Computed values

compound	space group	case	method	remark	defect formation energy [eV]
AlZr$_{5}$Sb$_{3}$	P6$_{3}$/mcm	neutral Zr$_{Al}$, 36-atom host supercell, chemical potentials taken from the elemental phases	r2SCAN+SOC	doubtful: it includes the strain energy of another functional's geometry	2.59
NiCoMo$_{2}$	P4/mmm	neutral Co$_{Mo}$, 32-atom host supercell, chemical potentials taken from the elemental phases	r2SCAN+rVV10	doubtful: it includes the strain energy of another functional's geometry	0.40